{"formula": "Li3Sb", "sg": "Fm-3m", "case": "+1.6% uniaxial strain along [110]", "xc": "DFT (PBE)", "hole effective mass (harmonic mean over directions) [m0]": 0.274}
{"formula": "rhombohedral TlNaSe2", "sg": "R-3m", "xc": "DFT (PBEsol)", "compression modulus [GPa]": 37}